DFT results

crystal & space group & case & method & remark & result \\
\hline
CuAu-ordered GaAlN2 & P-4m2 & at 3 GPa & HSE06+BSE & - & n(589 nm) with excitonic effects 2.331 \\
BeMgZn2S4 & P-42m & - & PBEsol & - & conduction-band effective mass 0.24 m_0 \\
monoclinic Ag2CO3 & - & at 5 GPa & HSE06 & - & theoretical direct band gap 2.797 eV \\
Pd5FeV2 & I4/mmm, no. 139 & - & r²SCAN & doubtful & volume 14.4 A^3/atom \\